Simulation summary

The (210) surface plane of orthorhombic ScRh4Si2 (Pnma) was studied in r²SCAN, where its surface formation energy equals 1.99 J/m². CuAu3(100) grown on LiF(100) was studied in r2SCAN+rVV10, where its shortest interfacial contact distance equals 2.70 angstrom and its interface dipole barrier equals 1.18 eV. Within r²SCAN, (Ba,Al)O_x-inserted amorphous SiO2/HfO2 (inserted cations: 75% Ba, 25% Al) (remark: a learned potential made the glass) is found to have a threshold-voltage change (ΔV_TH) of -1.10 V, a Δt (thickness added to the stack) of 2.83 angstrom and a (E − E_crystalline oxide) per cation of -1.11 eV. Within r2SCAN+rVV10, NiAl(111) grown on CaSb2O6(10-11) is found to have a shortest interfacial contact distance of 1.75 angstrom and an interface dipole barrier of -0.179 eV. Within r2SCAN+rVV10 with HSE06 band edges, a RbBr(100)/MgTe2(100) stack is found to have a valence band lineup (RbBr measured from MgTe2) of -1.71 eV and a conduction band lineup (RbBr measured from MgTe2) of 1.91 eV. Pnma Sr2Ge(100) on Pnma SrCaSn(100) was studied in r2SCAN+rVV10, where its interface separation energy equals 1.46 J/m², its shortest interfacial contact distance equals 3.12 angstrom and its interface dipole barrier equals -0.175 eV. P-6m2 WN(10-12) on F-43m BeTe(100) was studied in r2SCAN+rVV10 with HSE06 band edges (remark: this method failed a lab check: a barrier's change between two metals on one substrate), where its Schottky barrier height for electrons equals 0.912 eV and its Schottky barrier height for holes equals 1.47 eV. hexagonal Ta4Ni3B2 (P-62m) was studied in r²SCAN (remark: the magnetic order is undecided), where its maximum local moment m_max equals 0.11 μB, its magnetic polarization J equals 0.05 T, its abs(P(E_F)) equals 7 % and its FM stabilisation energy against the most favourable competing order equals 0.0 meV per magnetic atom.